compound  symmetry  method  remark  formation energy referenced to the R-3m phases of CsRhSe2 and CsRhS2 [meV per atom]
Cs2Rh2SeS3  No. 8  DFT (LDA)  doubtful: it includes the strain energy of another functional's geometry  8.418
CsRhSeS  No. 160  DFT (LDA)  doubtful: it includes the strain energy of another functional's geometry  5.297